Simulation summary

TlAlS2 (C2/c) was studied in SCAN, where its calculated band gap equals 1.76 eV.

Ge2Pd2Y (No. 139) (+0.5% [100] uniaxial strain) was studied in DFT (PBEsol), where its calculated band gap equals 0.00 eV.

Within rVV10, iodine pentafluoride (IF5) (No. 36) is found to have a calculated band gap of 4.01 eV.

Within HSE12, AlIr2SiSr2 (No. 99) ((001) plane strained biaxially by -3%) is found to have a calculated band gap of 0.00 eV.

CdPb3Te4 (Pmm2) (on the lattice of CdHg3Te4) was studied in DFT (PBEsol), where its calculated band gap equals 0.00 eV.

Within hybrid DFT (HSE06), CMo2P (No. 194) is found to have a calculated band gap of 0.00 eV.

Ru3Si2Zr (No. 164) was studied in SCAN+rVV10, where its calculated band gap equals 0.00 eV.

Tl2AlGaS4 (I-42m) was studied in DFT (LDA), where its calculated band gap equals 0.00 eV.